Simulation summary

* As2 Ir1 Mn1 Sr1 [F222]: r²SCAN net magnetization 0.00 Bohr magnetons per atom
* Mg3Y4Ga [P4/mmm]: HSE06 (remark: doubtful: it includes the strain energy of another functional's geometry) ΔHf -0.29 eV atom⁻¹
* Au2 La1 Li2 [I4/mmm]: TM average volume per atom 20.6 Å³ per atom
* C2 Co1 Mn1 [Pm]: MS-B86bl DOS within ~0.2 eV of EF 0.488 states/eV per atom, Fermi-surface average of vF 3.074 10⁵ m/s, spin polarisation near the Fermi level 23.28 %, maximum atom-resolved spin moment 2.600 Bohr magnetons